Simulation summary

[TASK] LiLa2NbO6 (space group R3): hole mass (harmonic mean over directions) = 1.528 m_e
[HSE06] WTa3Se4Te4 (space group P3m1): calculated band gap = 0.00 eV
[r²SCAN+D3(BJ)] MgIn2SnO6 (space group P-3m1): energy of formation = -1.86 eV per atom
[PBEsol] ScTaO4 (space group C2/c), biaxial ε_∥ = -3.6%, (001) plane: calculated band gap = 3.68 eV